First-principles data

r²SCAN + dilute-defect thermodynamics predicts that Si vacancy in WSi2 in I4/mmm (remark: this method missed its lab check on diffusion in compounds; may not be converged with the cell's size) has an effective defect formation energy E_f,eff from the local Arrhenius slope of concentration at 300 °C, stoichiometric compound of 2.01 eV, an effective formation energy at 300 °C with 0.2 at.% excess Si of 3.02 eV and an effective formation energy at 300 °C with 0.2 at.% excess W of 0.27 eV.